Computed values

[r2SCAN meta-GGA] Au5Sn7 (C2/m): Au-5d N(EF) per eV per Au atom = 0.081, Sn-5s N(EF) per eV per Sn atom = 0.074, Sn-5p N(EF) per eV per Sn atom = 0.44
[r2SCAN meta-GGA] Li2MnNpO6 (R3): closest Mn–O contact distance = 1.89 Å, closest Li–O contact distance = 1.98 Å, closest Np–O contact distance = 2.05 Å
[r²SCAN+rVV10 shifted to the HSE06 gap] Na6CdBr2Cl6 (Fm-3m): threshold energy for direct absorption of 10 per micrometer = 6.52 eV, 589 nm absorption coefficient due to k-conserving transitions = 0.00 per μm, photovoltaic efficiency limit of a 0.5 μm film from direct optical transitions = 0.0 %
[r2SCAN meta-GGA] MnRh6Pt (P4/mmm): modulus of the Mn atomic spin moment with SO coupling = 3.73 μB